We ran Boltzmann equation in PET-MAD, on a structure that the potential relaxed and DFT didn't on LaAlB2O6 (R-3, No. 148) (temperature: 300) and found that its MLIP-BTE fraction of phonon thermal conductivity arising from intermode tunneling at 300 K is 17.33 %, its relative contribution of four-phonon processes to the scattering of heat-carrying modes at 300 K, from the Boltzmann transport equation with a machine-learned potential is 9.7 %, its Λ at κ_cum/κL = 0.5 (MLP-based phonon BTE, 300 K) is 3.2 nm, its BTE-calculated a-axis lattice thermal conductivity κL at T = 300 K using a machine learning potential (MLP) is 3.33 W/(m·K), its lattice contribution to the thermal conductivity along b at 300 K (Boltzmann transport, ML interatomic potential) is 3.33 W/(m·K) and its MLIP-based BTE lattice thermal conductivity along c at 300 K is 2.26 W/(m·K). When magnesium nickel oxide (Mg6Ni5O12) (P3121, No. 152) (temperature: 300) is calculated with Boltzmann equation in PET-OMat, on a structure that the potential relaxed and DFT didn't, the MLIP-BTE fraction of phonon thermal conductivity arising from intermode tunneling at 300 K is 21.33 %, the relative contribution of four-phonon processes to the scattering of heat-carrying modes at 300 K, from the Boltzmann transport equation with a machine-learned potential is 6.6 %, the Λ at κ_cum/κL = 0.5 (MLP-based phonon BTE, 300 K) is 33.0 nm, the BTE-calculated a-axis lattice thermal conductivity κL at T = 300 K using a machine learning potential (MLP) is 5.41 W/(m·K), the lattice contribution to the thermal conductivity along b at 300 K (Boltzmann transport, ML interatomic potential) is 5.41 W/(m·K) and the MLIP-based BTE lattice thermal conductivity along c at 300 K is 4.75 W/(m·K). When cadmium zinc sulfide (CdZnS2) (R3m, No. 160) (temperature: 300) is calculated with Boltzmann equation in PET-MAD, on a structure that the potential relaxed and DFT didn't, the MLIP-BTE fraction of phonon thermal conductivity arising from intermode tunneling at 300 K is 2.15 %, the relative contribution of four-phonon processes to the scattering of heat-carrying modes at 300 K, from the Boltzmann transport equation with a machine-learned potential is 23.8 %, the Λ at κ_cum/κL = 0.5 (MLP-based phonon BTE, 300 K) is 63.9 nm, the BTE-calculated a-axis lattice thermal conductivity κL at T = 300 K using a machine learning potential (MLP) is 6.85 W/(m·K), the lattice contribution to the thermal conductivity along b at 300 K (Boltzmann transport, ML interatomic potential) is 6.85 W/(m·K) and the MLIP-based BTE lattice thermal conductivity along c at 300 K is 4.28 W/(m·K). When MgSnP2 (P-4m2) (temperature: 300) is calculated with Boltzmann equation in PET-MAD, on a structure that the potential relaxed and DFT didn't, the MLIP-BTE fraction of phonon thermal conductivity arising from intermode tunneling at 300 K is 0.18 %, the relative contribution of four-phonon processes to the scattering of heat-carrying modes at 300 K, from the Boltzmann transport equation with a machine-learned potential is 9.1 %, the Λ at κ_cum/κL = 0.5 (MLP-based phonon BTE, 300 K) is 170.0 nm, the BTE-calculated a-axis lattice thermal conductivity κL at T = 300 K using a machine learning potential (MLP) is 29.22 W/(m·K), the lattice contribution to the thermal conductivity along b at 300 K (Boltzmann transport, ML interatomic potential) is 29.22 W/(m·K) and the MLIP-based BTE lattice thermal conductivity along c at 300 K is 18.95 W/(m·K). We ran Boltzmann equation in PET-MAD, on a structure that the potential relaxed and DFT didn't on lead gallium aluminum oxide (PbGaAlO4) (Cc, No. 9) (temperature: 300) and found that its MLIP-BTE fraction of phonon thermal conductivity arising from intermode tunneling at 300 K is 26.10 %, its relative contribution of four-phonon processes to the scattering of heat-carrying modes at 300 K, from the Boltzmann transport equation with a machine-learned potential is 18.0 %, its Λ at κ_cum/κL = 0.5 (MLP-based phonon BTE, 300 K) is 3.5 nm, its BTE-calculated a-axis lattice thermal conductivity κL at T = 300 K using a machine learning potential (MLP) is 1.23 W/(m·K), its lattice contribution to the thermal conductivity along b at 300 K (Boltzmann transport, ML interatomic potential) is 1.43 W/(m·K) and its MLIP-based BTE lattice thermal conductivity along c at 300 K is 0.99 W/(m·K). When manganese indium oxide (Mn2In2O7) (Fd-3m, No. 227) (temperature: 300, grain: 50) is calculated with Boltzmann equation in PET-OMat, on a structure that the potential relaxed and DFT didn't, the MLIP-BTE fraction of phonon thermal conductivity arising from intermode tunneling at 300 K is 25.18 %, the relative contribution of four-phonon processes to the scattering of heat-carrying modes at 300 K, from the Boltzmann transport equation with a machine-learned potential is 17.3 %, the Λ at κ_cum/κL = 0.5 (MLP-based phonon BTE, 300 K) is 12.3 nm, the BTE-calculated a-axis lattice thermal conductivity κL at T = 300 K using a machine learning potential (MLP) is 3.18 W/(m·K), the lattice contribution to the thermal conductivity along b at 300 K (Boltzmann transport, ML interatomic potential) is 3.18 W/(m·K) and the MLIP-based BTE lattice thermal conductivity along c at 300 K is 3.18 W/(m·K). When BeCr2O4 (Fd-3m) (temperature: 300) is calculated with Boltzmann equation in PET-OMat, on a structure that the potential relaxed and DFT didn't, the MLIP-BTE fraction of phonon thermal conductivity arising from intermode tunneling at 300 K is 2.17 %, the relative contribution of four-phonon processes to the scattering of heat-carrying modes at 300 K, from the Boltzmann transport equation with a machine-learned potential is 3.6 %, the Λ at κ_cum/κL = 0.5 (MLP-based phonon BTE, 300 K) is 63.7 nm, the BTE-calculated a-axis lattice thermal conductivity κL at T = 300 K using a machine learning potential (MLP) is 29.92 W/(m·K), the lattice contribution to the thermal conductivity along b at 300 K (Boltzmann transport, ML interatomic potential) is 29.92 W/(m·K) and the MLIP-based BTE lattice thermal conductivity along c at 300 K is 29.92 W/(m·K). When iron arsenide (FeAs2) (Pnnm, No. 58) (temperature: 300, grain: 50) is calculated with Boltzmann equation in PET-MAD, on a structure that the potential relaxed and DFT didn't, the MLIP-BTE fraction of phonon thermal conductivity arising from intermode tunneling at 300 K is 0.24 %, the relative contribution of four-phonon processes to the scattering of heat-carrying modes at 300 K, from the Boltzmann transport equation with a machine-learned potential is 8.0 %, the Λ at κ_cum/κL = 0.5 (MLP-based phonon BTE, 300 K) is 54.9 nm, the BTE-calculated a-axis lattice thermal conductivity κL at T = 300 K using a machine learning potential (MLP) is 35.29 W/(m·K), the lattice contribution to the thermal conductivity along b at 300 K (Boltzmann transport, ML interatomic potential) is 32.02 W/(m·K) and the MLIP-based BTE lattice thermal conductivity along c at 300 K is 39.31 W/(m·K). We ran Boltzmann equation in PET-OMat, on a structure that the potential relaxed and DFT didn't on iron fluoride (FeF3) (R-3c, No. 167) (temperature: 300) and found that its MLIP-BTE fraction of phonon thermal conductivity arising from intermode tunneling at 300 K is 8.09 %, its relative contribution of four-phonon processes to the scattering of heat-carrying modes at 300 K, from the Boltzmann transport equation with a machine-learned potential is 11.7 %, its Λ at κ_cum/κL = 0.5 (MLP-based phonon BTE, 300 K) is 8.6 nm, its BTE-calculated a-axis lattice thermal conductivity κL at T = 300 K using a machine learning potential (MLP) is 5.31 W/(m·K), its lattice contribution to the thermal conductivity along b at 300 K (Boltzmann transport, ML interatomic potential) is 5.31 W/(m·K) and its MLIP-based BTE lattice thermal conductivity along c at 300 K is 7.62 W/(m·K). When KLaPt2O4 (P4/mmm) (temperature: 300) is calculated with Boltzmann equation in PET-MAD, on a structure that the potential relaxed and DFT didn't, the MLIP-BTE fraction of phonon thermal conductivity arising from intermode tunneling at 300 K is 4.02 %, the relative contribution of four-phonon processes to the scattering of heat-carrying modes at 300 K, from the Boltzmann transport equation with a machine-learned potential is 10.4 %, the Λ at κ_cum/κL = 0.5 (MLP-based phonon BTE, 300 K) is 15.8 nm, the BTE-calculated a-axis lattice thermal conductivity κL at T = 300 K using a machine learning potential (MLP) is 9.29 W/(m·K), the lattice contribution to the thermal conductivity along b at 300 K (Boltzmann transport, ML interatomic potential) is 9.29 W/(m·K) and the MLIP-based BTE lattice thermal conductivity along c at 300 K is 0.86 W/(m·K). We ran Boltzmann equation in PET-MAD, on a structure that the potential relaxed and DFT didn't on Zn3WN4 (P-43m) (temperature: 300) and found that its MLIP-BTE fraction of phonon thermal conductivity arising from intermode tunneling at 300 K is 0.69 %, its relative contribution of four-phonon processes to the scattering of heat-carrying modes at 300 K, from the Boltzmann transport equation with a machine-learned potential is 8.4 %, its Λ at κ_cum/κL = 0.5 (MLP-based phonon BTE, 300 K) is 175.4 nm, its BTE-calculated a-axis lattice thermal conductivity κL at T = 300 K using a machine learning potential (MLP) is 52.38 W/(m·K), its lattice contribution to the thermal conductivity along b at 300 K (Boltzmann transport, ML interatomic potential) is 52.38 W/(m·K) and its MLIP-based BTE lattice thermal conductivity along c at 300 K is 52.38 W/(m·K). When Ba2VSbO6 (Fm-3m, No. 225) (temperature: 300, grain: 50) is calculated with Boltzmann equation in PET-OMat, on a structure that the potential relaxed and DFT didn't, the MLIP-BTE fraction of phonon thermal conductivity arising from intermode tunneling at 300 K is 8.00 %, the relative contribution of four-phonon processes to the scattering of heat-carrying modes at 300 K, from the Boltzmann transport equation with a machine-learned potential is 7.3 %, the Λ at κ_cum/κL = 0.5 (MLP-based phonon BTE, 300 K) is 14.0 nm, the BTE-calculated a-axis lattice thermal conductivity κL at T = 300 K using a machine learning potential (MLP) is 5.01 W/(m·K), the lattice contribution to the thermal conductivity along b at 300 K (Boltzmann transport, ML interatomic potential) is 5.01 W/(m·K) and the MLIP-based BTE lattice thermal conductivity along c at 300 K is 5.01 W/(m·K).